| compound | method | valence band offset (SrO relative to Ba4Sb2O) [eV] | conduction band offset (SrO relative to Ba4Sb2O) [eV] |
|---|---|---|---|
| SrO(100) [Fm-3m]/Ba4Sb2O(001) [I4/mmm] | r²SCAN+rVV10 with HSE06 band edges | -2.64 | 1.17 |